DFT results

Formula, Symmetry, Case, Functional, Remark, Result
h-BN, No. 194, "nearest-neighbor V_N–Be_B pair, at the measured lattice, charge +1, spin 1/2, about Cs symmetry, nucleus: B with 3 N at 1.43 to 1.48 Å, 2.38 Å from the atom with the most spin, mean of 2 alike", DD-PBE0 on HSE06 geometries, this charge is never the stable one, a_iso(¹¹B) 10.7 MHz; ¹¹B anisotropic hyperfine constant b (A∥ = a + 2b) 1.44 MHz; ¹¹B quadrupolar coupling constant CQ 3.60 MHz; Voronoi spin population of the atom 0.010 electrons
Ga3AlP4, P-43m, "Ir on Ga's site, an ordered alloy, with the pure elements as reservoirs", HSE06, a lower state may be missing; a hybrid suits this metal reservoir poorly; not checked against measurements, "ΔHf (EF = E_VBM + Eg/2) 1.94 eV; stable charge state q at midgap EF 0.00 e; defect formation energy ΔHD,q (q = +1, EF = EV) 1.26 eV; defect formation energy ΔHD,q (q = 0, EF = EV) 1.94 eV"